First-principles data

## sodium silver gold telluride (Na₂AgAuTe₂) (P6̄m2)
GGA-PBEsol results
DOS within ~0.2 eV of E_F: 0.028 states/eV per atom
G_H: 12.51 GPa
isotropic Young's modulus in the Voigt–Reuss–Hill (VRH) scheme: 33.38 GPa
stiffness matrix element C11: 98.18 GPa
stiffness matrix element C12: 66.43 GPa
stiffness matrix element C13: 13.61 GPa

## Ti-Hg compound TiHg (Pmma), same cell size and shape as TiAu
HSE results
DOS within ~0.2 eV of E_F: 0.659 states/eV per atom
⟨v_F⟩: 3.858 10⁵ m/s

## Sc-Pt-Zn compound ScPtZn (Cmcm)
vdW-DF2 results
DOS within ~0.2 eV of E_F: 0.566 states/eV per atom

## NiAl2 (P21/m)
HISS results
DOS within ~0.2 eV of E_F: 0.299 states/eV per atom